{"compound": "WMoSe4 (tungsten molybdenum selenide)", "space_group": "P-6m2, hexagonal", "system": "neutral Se(Mo), 24-atom cell", "method": "PBE+D3(BJ)", "mean outward shift of the defect site's first shell of neighbours [Å]": 0.095, "largest shift of a host atom [Å]": 0.165}
{"compound": "Hf4AgZnAlGa5", "space_group": "P-1, triclinic", "method": "GGA-PBE", "density of states within about 0.4 eV of the Fermi level [states/eV per atom]": 0.516, "energy of mixing from Hf4AgZnAl6 and Hf4AgZnGa6 in the C2/m structure [meV/atom]": -3.792}
{"compound": "ZrSnSe4 (zirconium tin selenide)", "space_group": "P2/m, monoclinic", "system": "isolated sheet, 1 layer", "method": "PBE+D3(BJ)", "density of states within about 0.2 eV of the Fermi level [states/eV per atom]": 0.204}
{"compound": "ScIn2AlO6 (scandium indium aluminum oxide)", "space_group": "R3, rhombohedral", "method": "MACE-MPA-0+D3(BJ) (machine-learned potential)", "energy of formation [eV per atom]": -2.61}
{"compound": "IrCo3Si4 (iridium cobalt silicide)", "space_group": "R3, rhombohedral", "system": "Ni(Ir), 1 in 4", "method": "r²SCAN", "lattice constant a [Å]": 6.308, "lattice constant c [Å]": 7.759, "mean distance from the doped site to its 13 nearest neighbours [Å]": 2.534, "change in volume per atom [%]": -1.419}
{"compound": "HfTe2 (hafnium telluride)", "space_group": "P-3m1, trigonal", "system": "isolated sheet, 4 layers", "method": "SCAN", "density of states within about 0.2 eV of the Fermi level [states/eV per atom]": 0.239}
{"compound": "Na2NiCl4 (sodium nickel chloride)", "space_group": "Pbam, orthorhombic", "method": "PET-OMat-S (machine-learned potential)", "shear modulus (Hill average) [GPa]": 14.15, "Young's modulus (Hill average) [GPa]": 36.39, "highest zone-centre vibration of the computed cell [cm⁻¹]": 256.6, "Poisson's ratio (Hill average)": 0.286, "longitudinal speed of sound in a polycrystal [km/s]": 4.180, "transverse speed of sound in a polycrystal [km/s]": 2.289}
{"compound": "Mn3ZnF8 (manganese zinc fluoride)", "space_group": "P2/m, monoclinic", "method": "LDA+U", "hole mass (harmonic mean over directions) [m_e]": 3.094, "largest spin moment on one atom [μB]": 4.660}
{"compound": "Zr2TaSi9C12", "space_group": "P31m, trigonal", "method": "GGA-PBEsol", "energy of mixing from TaSi3C4 and ZrSi3C4 in the P3m1 structure [meV/atom]": 0.211}
{"compound": "In2SbBi", "space_group": "P4mm, tetragonal", "system": "isolated sheet, 2 layers", "method": "rVV10", "remark": "doubtful", "density of states within about 0.2 eV of the Fermi level [states/eV per atom]": 0.294}
{"compound": "WMo3N4", "space_group": "P-3m1", "system": "Nb substituting for Mo (site 2 of 2), 1 in 12", "method": "GGA-PBEsol", "substitution energy [eV]": -1.39}
{"compound": "rock-salt TiN(110)", "space_group": "Fm-3m, cubic", "system": "7.5 Å film", "method": "GGA-PBE", "mean distance to the nearest neighbour [Å]": 2.030, "distance between the film's outermost nuclei [Å]": 5.944, "shortest distance between two atoms [Å]": 1.986}
{"compound": "Ta2W2Mo", "space_group": "Cm", "system": "(010) surface, 9.0 Å film", "method": "GGA-PBEsol", "work function [eV]": 4.77}
{"compound": "In5AlSb6 (indium aluminum antimonide)", "space_group": "P1, triclinic", "system": "Cd(In) (site 1 of 5), 1 in 10", "method": "vdW-DF2", "calculated gap between filled and empty levels [eV]": 0.000}
{"compound": "CdHg2ZnS4 (cadmium mercury zinc sulfide)", "space_group": "Cm, monoclinic", "system": "(010) surface, 10.3 Å film", "method": "MACE-MPA-0 (machine-learned potential)", "surface energy [J/m²]": 0.23}
{"compound": "Sn2GeSi", "space_group": "P3m1, trigonal", "method": "GGA-PBEsol", "density of states within about 0.4 eV of the Fermi level [states/eV per atom]": 0.154}
{"compound": "InSb3Se3Te3", "system": "sheet", "method": "GGA-PBE", "remark": "doubtful", "electron affinity [eV]": 4.81}
{"compound": "Li2SrGeS4", "space_group": "I-42m, tetragonal", "system": "Bi(Ge), under +0.8% of biaxial strain in the (001) plane, 1 in 4", "method": "PET-OMat-S (machine-learned potential)", "substitution energy [eV]": 2.21}
{"compound": "hawleyite (CdS)", "system": "(110) surface, 18.6 Å film", "method": "HSE06@PBE", "ionization potential [eV]": 6.64, "experiment": "CdS (phase not stated): ionisation energy 6.7 eV (single crystal, (110) face, 1x1 surface)"}
{"compound": "Pd8SbI", "space_group": "P-4, tetragonal", "method": "GGA-PBE", "density of states within about 0.4 eV of the Fermi level [states/eV per atom]": 0.522}
{"compound": "Hg3Zn2SeTe4", "space_group": "R3m", "system": "(11-20) surface, 4.4 Å film", "method": "DFT-LDA", "electron affinity [eV]": 3.55}
{"compound": "WMoS2Te2", "space_group": "Pm, monoclinic", "system": "isolated sheet, 1 layer", "method": "optB88-vdW", "remark": "doubtful", "ionization potential [eV]": 5.13}
{"compound": "Co2NiSi6 (cobalt nickel silicide)", "space_group": "P-3m1, trigonal", "method": "DFT-LDA", "density of states within about 0.4 eV of the Fermi level [states/eV per atom]": 0.220}
{"compound": "Nb-Mo compound Nb2Mo3", "space_group": "C2/m, monoclinic", "system": "(100) surface, 6.5 Å film", "method": "rev-vdW-DF2", "density of states within about 0.2 eV of the Fermi level [states/eV per atom]": 1.188}